Crystal  System  Method  Remark  Result
gaseous V(NtBu)I3  name: (tert-butylimido)triiodovanadium  ωB97M-V//ωB97X-D3(BJ)  not checked against measurements; far from the other functionals; the double hybrid and the other functionals disagree; probably a little low, as the bonds to iodine come out too short  vertical electron affinity 2.93 eV; VDE of the anion 3.71 eV
gaseous Cr(CO)4(SMe2)  name: tetracarbonyl(dimethyl sulfide)chromium  r2SCAN-D4//ωB97X-D3(BJ)  not checked against measurements  vertical electron affinity 1.31 eV; adiabatic electron affinity (AEA) 1.60 eV; VDE of the anion 1.85 eV